DFT results

non-crystalline Al2O3 with 7.2 surface OH groups per square nanometer, full inhibitor layer of (dimethylamino)dimethyl(octyl)silane (bound by SiMe2(nOct)(NMe2) + H* → SiC10H23* + C2H7N), 1.11 nm² supercell, coverage of 2.7 molecules/nm² by optB88-vdW//r²SCAN+rVV10 (remark: r2SCAN+rVV10 missed its lab check on layers' densities and losses; one patch of a glass that a learned potential made; the slab has a lower form) -> mean reaction energy per molecule -1.61 eV, reaction energy of putting back the most weakly held molecule -1.54 eV
non-crystalline SiO2 with 4.1 surface OH groups per square nanometer, full inhibitor layer of hexafluoroacetylacetone (enol) (bound by Hhfac + OH* → C5HO2F6* + H2O), 1.45 nm² supercell, coverage of 2.8 molecules/nm² by rev-vdW-DF2//r²SCAN+rVV10 (remark: r2SCAN+rVV10 missed its lab check on layers' densities and losses; one patch of a glass that a learned potential made; the full layer is unfavourable at 200 °C and 100 Pa; the slab has a lower form; this layer may not form) -> mean reaction energy per molecule 0.36 eV, reaction energy of putting back the most weakly held molecule 0.60 eV
clean tungsten (110) surface, full inhibitor layer of C6H6 (bound by C6H6 → C6H5* + ½ H2), 1.48 nm² supercell, coverage of 2.7 molecules/nm² by optB88-vdW//r²SCAN+rVV10 (remark: r2SCAN+rVV10 missed its lab check on layers' densities and losses) -> mean reaction energy per molecule -1.30 eV, reaction energy of putting back the most weakly held molecule -0.99 eV
amorphous Si3N4 with 4.3×10¹⁴ cm⁻² NH2 and 4.3×10¹⁴ cm⁻² NH, full inhibitor layer of CF3C2H4SH (bound by CF3C2H4SH + NH2* → C3H4SF3* + NH3), 1.16 nm² supercell, coverage of 3.4 molecules/nm² by r²SCAN+rVV10 (remark: this method missed its lab check on layers' densities and losses; one patch of a glass that a learned potential made; the slab has a lower form; this layer may not form) -> mean reaction energy per molecule -0.28 eV, reaction energy of putting back the most weakly held molecule -0.12 eV
clean molybdenum (110) surface, full inhibitor layer of (dimethylamino)dimethyl(octyl)silane (bound by SiMe2(nOct)(NMe2) → SiC12H28N* + ½ H2), 1.54 nm² supercell, coverage of 2.6 molecules/nm² by rev-vdW-DF2//r²SCAN+rVV10 (remark: r2SCAN+rVV10 missed its lab check on layers' densities and losses) -> mean reaction energy per molecule -1.26 eV, reaction energy of putting back the most weakly held molecule -0.63 eV
clean ruthenium (0001) surface, full inhibitor layer of 1,3-dimethylimidazol-2-ylidene (bound by IMe → C5H7N2* + ½ H2), 1.57 nm² supercell, coverage of 3.8 molecules/nm² by r²SCAN+rVV10 (remark: this method missed its lab check on layers' densities and losses) -> mean reaction energy per molecule -2.12 eV, reaction energy of putting back the most weakly held molecule -1.02 eV
pristine TiN(100), full inhibitor layer of 1,3-dimethylimidazol-2-ylidene (bound by IMe → C5H7N2* + ½ H2), 1.78 nm² supercell, coverage of 3.4 molecules/nm² by RPBE//r²SCAN+rVV10 (remark: r2SCAN+rVV10 missed its lab check on layers' densities and losses) -> mean reaction energy per molecule 0.30 eV, reaction energy of putting back the most weakly held molecule 1.20 eV
Cu2O(100) with 5.6 bridging OH per nm² (a model of copper's native oxide), full inhibitor layer of 3-hexyne (bound by hexyne + H* → C6H11*), 1.43 nm² cell, 2.8 molecules per nm² by r²SCAN+rVV10 (remark: this method missed its lab check on layers' densities and losses; this layer may not form) -> mean reaction energy per molecule -1.78 eV, reaction energy of putting back the most weakly held molecule -1.79 eV